First-principles data

Calculations on C1 N2 Nb6 in P3̄1m with MS-PBEl yield an energy of formation of -0.78 eV per atom. With PET-OMAD-S (machine-learned potential), we obtain for Ag1 Bi1 Mg1 Sr1 in F4̄3m an energy of formation of -0.35 eV per atom. With vdW-DF-cx, we obtain for Ga5N3PAs in Imm2 (remark: doubtful: it includes the strain energy of another functional's geometry) an energy of formation of -0.36 eV per atom. Calculations on C1 Si9 in Imm2 with r2SCAN yield an energy of formation of 0.11 eV per atom. Calculations on Ga2 In2 P3 Sb1 in Amm2 with PBEsol+D3(BJ) yield an energy of formation of -0.13 eV per atom. Calculations on La1 Sc2 Si6 in P6/mmm with PBEsol yield an energy of formation of -0.51 eV per atom. Calculations on Se4O9 in R-3 with LDA (remark: doubtful: it includes the strain energy of another functional's geometry) yield an energy of formation of -0.80 eV per atom. Calculations on Ti1 Zn1 Zr2 in P4/mmm with WC yield an energy of formation of -0.12 eV per atom. With PET-MAD-S 1.6 (machine-learned potential), we obtain for Ca3 F8 Pb1 in Pm3̄m an energy of formation of -3.83 eV per atom. With HSE06+D3(BJ), we obtain for SiSe₂ (silicon diselenide) in Pa3̄ an energy of formation of -0.08 eV per atom. Experiment gives SiSe2 (phase not stated) a formation enthalpy of -177.6 kJ/mol (single crystal, 298.15 K, fluorine combustion calorimetry). With PBEsol, we obtain for Cd3Zn3S2Te4 in Cm an energy of formation of -0.44 eV per atom. With LAK, we obtain for Ge2 O3 in P2₁/c (remark: doubtful: it includes the strain energy of another functional's geometry) an energy of formation of -1.48 eV per atom. With OFR2, we obtain for C3 N1 Nb1 Ti3 in Amm2 (remark: doubtful: it includes the strain energy of another functional's geometry) an energy of formation of -1.21 eV per atom. Calculations on Cu1 W4 in I4/mmm with BEEF-vdW yield an energy of formation of 0.28 eV per atom. With HSE06, we obtain for Ba1 O6 Sr1 Ta2 in P4/mmm an energy of formation of -2.91 eV per atom. With PET-MAD-S 1.6 (machine-learned potential), we obtain for Ag1 Se2 Zr1 in P3̄m1 an energy of formation of -1.00 eV per atom. Calculations on RbAgGaF5 in Pmmm with PBEsol+D3 yield an energy of formation of -2.26 eV per atom. With HSE06, we obtain for Pd1 Ta3 in Pm3̄n an energy of formation of -0.21 eV per atom. With PET-OMat-S (machine-learned potential), we obtain for Zn2Pd3PtSi4 in C2 an energy of formation of -0.41 eV per atom. Calculations on NaMg2AlS4 in I-42m with r2SCAN yield an energy of formation of -1.54 eV per atom. Calculations on Mg4Au4Cd3Ga in P-43m with PBEsol yield an energy of formation of -0.32 eV per atom. With r²SCAN+D3(BJ)-ATM, we obtain for NaBiTi₂O₆ (sodium bismuth titanate) in Imm2 an energy of formation of -2.66 eV per atom. With r2SCAN, we obtain for K1 Sc1 Se2 in R3̄m an energy of formation of -1.89 eV per atom. Calculations on Br2 Cl1 In1 Sr1 in P2₁/m with r2SCAN yield an energy of formation of -1.93 eV per atom.